When YNiLiSi2 (I-4m2) is calculated with PBEsol+DMFT, the highest long-lived on-site d-electron moment in the paramagnetic (PM) phase is 0.047 Bohr magnetons, the maximum short-time (τ = 0) d-shell moment is 0.984 Bohr magnetons and the effective mass enhancement is 1.093.
When NbTiGeSi3 (C2) is calculated with PBEsol+DMFT, the highest long-lived on-site d-electron moment in the paramagnetic (PM) phase is 0.037 Bohr magnetons, the maximum short-time (τ = 0) d-shell moment is 1.715 Bohr magnetons and the effective mass enhancement is 1.078.